Computed values

Compound, Space group, Theory, Result
orthorhombic MnSeO4 (manganese selenate), Pnma, r2SCAN+U, mean phonon frequency (Mn) 173 cm-1; mean phonon frequency (Se) 338 cm-1; mean phonon frequency (O) 441 cm-1
SrNiSn3, I4mm, DFT (r2SCAN), percent change of axes for 1 percent of volume (a) 0.34; percent change of axes for 1 percent of volume (c) 0.33